Task: estimate the r²SCAN result for the Er-Au-Pb compound ErAuPb (space group #216).
Answer: reflectance at a wavelength of 450 nm 54 %, reflectance at a wavelength of 550 nm 57 %, reflectance at a wavelength of 633 nm 57 % and reflectance at a wavelength of 650 nm 57 %

Task: estimate the r²SCAN result for NaCl-type gadolinium nitride.
Answer: reflectance at a wavelength of 450 nm 25 %, reflectance at a wavelength of 550 nm 27 %, reflectance at a wavelength of 633 nm 28 % and reflectance at a wavelength of 650 nm 28 %

Q: What does r²SCAN give for the Hf-In-Ga compound Hf2In4Ga (space group #127)?
A: The reflectance at a wavelength of 450 nm is 54 %, the reflectance at a wavelength of 550 nm is 54 %, the reflectance at a wavelength of 633 nm is 54 % and the reflectance at a wavelength of 650 nm is 55 %.

Q: What does r²SCAN give for the niobium nickel germanide NbNi4Ge2 (space group #136)?
A: The reflectance at a wavelength of 450 nm is 49 %, the reflectance at a wavelength of 550 nm is 52 %, the reflectance at a wavelength of 633 nm is 56 % and the reflectance at a wavelength of 650 nm is 56 %.

Task: estimate the r²SCAN result for the Mg-Ag-In compound Mg2Ag4In3 (space group #166).
Answer: reflectance at a wavelength of 450 nm 71 %, reflectance at a wavelength of 550 nm 66 %, reflectance at a wavelength of 633 nm 64 % and reflectance at a wavelength of 650 nm 64 %

Task: estimate the r²SCAN result for TaMoC (space group P3m1).
Answer: reflectance at a wavelength of 450 nm 49 %, reflectance at a wavelength of 550 nm 52 %, reflectance at a wavelength of 633 nm 55 % and reflectance at a wavelength of 650 nm 56 %

Q: What does r²SCAN give for Y2Ir2In (space group C2/c)?
A: The reflectance at a wavelength of 450 nm is 47 %, the reflectance at a wavelength of 550 nm is 49 %, the reflectance at a wavelength of 633 nm is 48 % and the reflectance at a wavelength of 650 nm is 48 %.

Q: What does r²SCAN give for the lanthanum hafnium germanide LaHfGe (space group #139)?
A: The reflectance at a wavelength of 450 nm is 43 %, the reflectance at a wavelength of 550 nm is 47 %, the reflectance at a wavelength of 633 nm is 47 % and the reflectance at a wavelength of 650 nm is 47 %.

Task: estimate the r²SCAN result for the scandium zinc germanide ScZnGe (space group #62).
Answer: reflectance at a wavelength of 450 nm 47 %, reflectance at a wavelength of 550 nm 49 %, reflectance at a wavelength of 633 nm 51 % and reflectance at a wavelength of 650 nm 52 %

Task: estimate the r²SCAN result for the Sc-Zr compound ScZr5 (space group #65).
Answer: reflectance at a wavelength of 450 nm 51 %, reflectance at a wavelength of 550 nm 54 %, reflectance at a wavelength of 633 nm 59 % and reflectance at a wavelength of 650 nm 60 %

Task: estimate the r²SCAN result for the Y-Ni-Au compound Y3Ni2Au (space group #123).
Answer: reflectance at a wavelength of 450 nm 38 %, reflectance at a wavelength of 550 nm 41 %, reflectance at a wavelength of 633 nm 45 % and reflectance at a wavelength of 650 nm 47 %

Task: estimate the r²SCAN result for the Y-Au-Ga compound Y3Au4Ga2 (space group #12).
Answer: reflectance at a wavelength of 450 nm 42 %, reflectance at a wavelength of 550 nm 50 %, reflectance at a wavelength of 633 nm 58 % and reflectance at a wavelength of 650 nm 59 %

Task: estimate the r²SCAN+rVV10 result for the Ba-Ca-Pt compound BaCa3Pt (space group #31).
Answer: reflectance at a wavelength of 450 nm 51 %, reflectance at a wavelength of 550 nm 60 %, reflectance at a wavelength of 633 nm 64 % and reflectance at a wavelength of 650 nm 65 %

Task: estimate the r²SCAN result for the Ti-Cu-Sn compound TiCu4Sn (space group #216).
Answer: reflectance at a wavelength of 450 nm 61 %, reflectance at a wavelength of 550 nm 63 %, reflectance at a wavelength of 633 nm 70 % and reflectance at a wavelength of 650 nm 71 %

Q: What does r²SCAN give for Hf4AuZn3 (space group Pmm2)?
A: The reflectance at a wavelength of 450 nm is 42 %, the reflectance at a wavelength of 550 nm is 44 %, the reflectance at a wavelength of 633 nm is 52 % and the reflectance at a wavelength of 650 nm is 53 %.

Q: What does r²SCAN give for Sr2Ga3Al (space group P-6m2)?
A: The reflectance at a wavelength of 450 nm is 38 %, the reflectance at a wavelength of 550 nm is 38 %, the reflectance at a wavelength of 633 nm is 52 % and the reflectance at a wavelength of 650 nm is 52 %.

Q: What does r²SCAN give for the Pd-Au compound Pd3Au5 (space group #65)?
A: The reflectance at a wavelength of 450 nm is 51 %, the reflectance at a wavelength of 550 nm is 54 %, the reflectance at a wavelength of 633 nm is 59 % and the reflectance at a wavelength of 650 nm is 60 %.

Task: estimate the r²SCAN result for the Ti-Pd compound TiPd (space group #123).
Answer: reflectance at a wavelength of 450 nm 45 %, reflectance at a wavelength of 550 nm 51 %, reflectance at a wavelength of 633 nm 57 % and reflectance at a wavelength of 650 nm 59 %

Task: estimate the r²SCAN result for the Mg-Fe compound MgFe2 (space group #194).
Answer: reflectance at a wavelength of 450 nm 55 %, reflectance at a wavelength of 550 nm 56 %, reflectance at a wavelength of 633 nm 57 % and reflectance at a wavelength of 650 nm 58 %

Task: estimate the r²SCAN result for CuAu4 (space group I4/mmm).
Answer: reflectance at a wavelength of 450 nm 47 %, reflectance at a wavelength of 550 nm 59 %, reflectance at a wavelength of 633 nm 76 % and reflectance at a wavelength of 650 nm 80 %

Task: estimate the r²SCAN result for SrLaNi2As2 (space group P-3m1).
Answer: reflectance at a wavelength of 450 nm 31 %, reflectance at a wavelength of 550 nm 39 %, reflectance at a wavelength of 633 nm 47 % and reflectance at a wavelength of 650 nm 46 %

Task: estimate the r²SCAN result for SrRh2GaSi (space group P4/nmm).
Answer: reflectance at a wavelength of 450 nm 49 %, reflectance at a wavelength of 550 nm 55 %, reflectance at a wavelength of 633 nm 60 % and reflectance at a wavelength of 650 nm 63 %

Task: estimate the r²SCAN result for the plutonium silicide Pu5Si3 (space group #140).
Answer: reflectance at a wavelength of 450 nm 49 %, reflectance at a wavelength of 550 nm 50 %, reflectance at a wavelength of 633 nm 50 % and reflectance at a wavelength of 650 nm 50 %

Q: What does r²SCAN give for the zirconium rhodium germanide Zr2Rh3Ge (space group #194)?
A: The reflectance at a wavelength of 450 nm is 56 %, the reflectance at a wavelength of 550 nm is 61 %, the reflectance at a wavelength of 633 nm is 63 % and the reflectance at a wavelength of 650 nm is 64 %.